Computed values

Within HSE06 hybrid DFT, Cl on Se's site next to a vacancy of Zn in zinc-blende ZnSe in F-43m (in its lowest form at each charge) (remark: not checked against measurements) is found to have a relaxation volume (charge state -1, electron reservoir at the VBM) of -10.1 Å³, a defect relaxation volume in charge state -1 at EF = E_CBM of -21.6 Å³, a dΔE_f/dε for (001) in-plane biaxial strain (positive in tension), q = -1, εF = 0 at the VBM of 33 meV/%, a minimum ∂E_form/∂ε over orientations, uniaxial tension along [110] with lateral relaxation, charge state -1, Fermi level at Ev of 13 meV/% and a max ∂E_form/∂ε for [110] uniaxial stress, tension positive, maximum taken over orientations, charge state q = -1, εF = VBM of 20 meV/%.
C on O's site next to Sn on Hf's site in monoclinic HfO2 in P21/c (charge +1, spin 1/2, on the O site with 3 Hf at a mean 2.08 Å, about C1 symmetry, nucleus: Hf with 7 O at 2.04 to 2.25 Å, 3.07 Å from the atom with the most spin) was studied in PBEsol on HSE06 geometries (remark: this charge is never the stable one; the isotropic part lacks core polarization), where its ¹⁷⁷Hf isotropic hyperfine parameter a_iso equals 22.7 MHz and its ¹⁷⁷Hf dipolar HFC A_dip (A∥ = A_iso + 2A_dip) equals 1.79 MHz.
Within rev-vdW-DF2, the band of the O-H stretch of OH bonded to Si (one mode per cell) at the reacting site before the step O-SiMe3* + ZrCp(NMe2)3 → O-Zr(C5H5)(NMe2)2* + SiMe3(NMe2) (earlier: SiMe3(NMe2) binds at O-H and loses NMe2 as HNMe2) on hydroxylated α-cristobalite SiO2(101) (single silanols, 4.9 OH/nm²) (in-plane cell area of 1.6 nm²) is found to have a ⟨d⟩ of the stretching bonds of 0.974 Å.
Within PBEsol on HSE06 geometries, S on O's site in MgO in Fm-3m (charge +3, spin 1/2, about C1 symmetry, nucleus: O with 6 Mg at 2.12 to 2.28 Å, 2.51 Å from the atom with the most spin) (remark: this charge is never the stable one) is found to have an isotropic hyperfine parameter a for ¹⁷O of -22.2 MHz, a uniaxial hyperfine constant b of the oxygen-17 nucleus (A∥ = a + 2b) of -39.4 MHz, a nuclear quadrupole coupling constant of ¹⁷O of -4.52 MHz and an atomic spin population (Voronoi partitioning) of 0.256 electrons.